PBE gives the Y$_\text{Al}$[0] defect in yttrium orthoaluminate (YAlO$_3$) [R32, no. 155] (40-atom cell, μ$_i$ = μ$_i$(pure element)) (remark: doubtful: it includes the strain energy of another functional's geometry) a defect formation enthalpy ΔH$_f$ of -1.4 eV.
PET-OMat-S+D3(BJ) (machine-learned potential) predicts that the Se$_\text{i}$[0] defect in WMoS$_2$Se$_2$ [P$\bar{6}$m2, no. 187] (24-atom cell, μ$_i$ = μ$_i$(pure element)) has a defect formation enthalpy ΔH$_f$ of 3.4 eV.
PET-OMat-S (machine-learned potential) gives a neutral H interstitial in Sc2AlN3 [P2/m] (24-atom cell, from the pure elements) a defect formation enthalpy ΔH$_f$ of 1.0 eV.
PBE gives a neutral Sc vacancy in Sc2O2Se [I4/mmm] (45-atom cell, from the pure elements) a defect formation enthalpy ΔH$_f$ of 8.1 eV.
PBEsol gives the V$_\text{As}$[0] defect in pyrite-type nickel diarsenide [Pa$\bar{3}$, no. 205] (As-rich limit, 24-atom supercell) (remark: doubtful: it includes the strain energy of another functional's geometry) a defect formation enthalpy ΔH$_f$ of 2.4 eV.
r²SCAN gives a neutral Ti vacancy in Hf3TiN4 [Pm-3m] (32-atom cell, from the pure elements) (remark: doubtful) a defect formation enthalpy ΔH$_f$ of 1.6 eV.
PBE+D3(BJ) predicts that the V$_\text{C}$[0] defect (site 1 of 5) in 15R-silicon carbide (C-rich limit, 40-atom supercell) (remark: doubtful: it includes the strain energy of another functional's geometry) has a defect formation enthalpy ΔH$_f$ of 4.3 eV.
MACE-MPA-0+D3(BJ) (machine-learned potential) predicts that the V$_\text{As}$[0] defect (site 3 of 3) in Ga$_5$AlP$_3$As$_3$ [Pmm2, no. 25] (24-atom cell, μ$_i$ = μ$_i$(pure element)) has a defect formation enthalpy ΔH$_f$ of 2.7 eV.